DFT results

[LDA] (010) monoclinic Al2 Cu4 Ni1 surface (Cm, no. 8), 5.4 Å film: work function Φ = 4.64 eV
[LDA] rhombohedral In3 Mg1 Sr4 (R-3m, no. 166): density of states N(E) averaged over approximately EF ± 0.4 eV = 0.630 states/eV per atom
[PBEsol] Ba2MgAu6Al (R-3m): density of states N(E) averaged over approximately EF ± 0.2 eV = 0.433 states/eV per atom, VRH shear modulus G = 16.02 GPa, E_Hill = 44.32 GPa, C11 = 105.8 GPa, C12 = 50.04 GPa, C13 = 46.32 GPa
[SOGGA11] orthorhombic Al4 Ca2 Cu1 Pt3 (C222, no. 21), Cd atom occupying an Al lattice site (Cd(Al)) (site 1 of 3), 1 in 12: density of states N(E) averaged over approximately EF ± 0.4 eV = 0.457 states/eV per atom